* ordered Hg0.25Cd0.25Zn0.5Te [I-42m, No. 121]: DFT-HSE06 calculated band gap 1.40 eV
* Mn3Ga2Ge [Amm2, No. 38]: DFT-r2SCAN calculated band gap 0.00 eV
* lammerite (copper(II) arsenate) [P21/c, No. 14]: r2SCAN+U calculated band gap 2.10 eV
* SrCaScO3Cl [P4/nmm, No. 129]: r2SCAN+rVV10 calculated band gap 4.67 eV
* LaYNiS5 [Pmc21, No. 26]: r2SCAN+rVV10 calculated band gap 0.00 eV
* Rb6Ba14P6SI14 [P-3]: DFT-HSE06 calculated band gap 2.22 eV
* MnGa3O6 [P-1, No. 2]: r2SCAN+U calculated band gap 1.60 eV
* Ag2InI5 [C2, No. 5]: DFT-r2SCAN calculated band gap 1.74 eV
* ZnFeAuSe3 [P222, No. 16]: r2SCAN+rVV10 calculated band gap 0.00 eV
* PdSiS3 [Cmmm]: HSE06 with spin-orbit coupling calculated band gap 2.18 eV
* OsReCN3 [P21]: DFT-r2SCAN calculated band gap 0.00 eV
* Pb4OS3 [Pm-3m]: r2SCAN+rVV10 calculated band gap 0.00 eV